crystal & symmetry & case & functional & result \\
\hline
CaGa$_4$(110) & C2/m & half a plane of Ca termination above Ga & r²SCAN & displacement of surface calcium atoms away from the middle of the slab -0.55 Å \\
L12 NbRh$_3$(111) & - & NbRh$_3$ termination above NbRh$_3$ & r²SCAN & displacement of surface niobium atoms away from the middle of the slab -0.14 Å; displacement of surface rhodium atoms away from the middle of the slab -0.04 Å \\
LaFe$_2$Al$_8$(010) & Pbam & Al termination above LaAl & r²SCAN & displacement of surface aluminum atoms away from the middle of the slab -0.03 Å \\
ScMn$_2$BC(001) & Cmcm & half a plane of ScB termination above Mn & r²SCAN & displacement of surface scandium atoms away from the middle of the slab -0.20 Å; displacement of surface boron atoms away from the middle of the slab -0.40 Å \\
L12 Ni$_3$Pd(110) & Pm$\bar{3}$m & half a plane of Ni termination above NiPd & r²SCAN & displacement of surface nickel atoms away from the middle of the slab -0.21 Å \\
indium monotelluride (InTe) & Fm$\bar{3}$m & (110)-oriented surface, half a plane of InTe termination above InTe & r²SCAN+rVV10 & displacement of surface indium atoms away from the middle of the slab -0.21 Å; displacement of surface tellurium atoms away from the middle of the slab 0.05 Å \\
NaCu$_4$Sb$_2$(10$\bar{1}$1) & R$\bar{3}$m & Cu termination above Sb & r²SCAN & displacement of surface copper atoms away from the middle of the slab -0.19 Å \\
double perovskite strontium ferromolybdate(101) & I4/m & half a plane of Fe termination above O & r²SCAN & displacement of surface iron atoms away from the middle of the slab -0.55 Å \\